DFT results

## non-crystalline InGaZnO<sub>4</sub>, In atom (bonded to 5 O; 3.21 Å from the defect) at interstitial H (charge -1; as a hydroxyl; nearest metals Ga at 2.5 Å, Ga at 2.7 Å, In at 2.7 Å, Zn at 2.7 Å and Ga at 2.8 Å)
HSE06 on r2SCAN geometries results
remark: such values missed their lab check, which had only other elements; a learned potential made the glass; it may ionize in a larger cell; metals trap two of the electrons, and in HSE06 such forms are almost never as stable as charge +1; includes a lasting rearrangement of the glass
¹¹⁵In quadrupolar coupling constant C_Q: 274 MHz